Formula; Space group; System; Method; Remark; RPA average voltage vs. Li down to 1.5 V [V]
MnAlF7; C2; reaction: cathode_Li; the RPA on a reaction (on r²SCAN's orbitals, with some energies from r²SCAN+U); from its rivals and with the correction of another form of a product; 3.55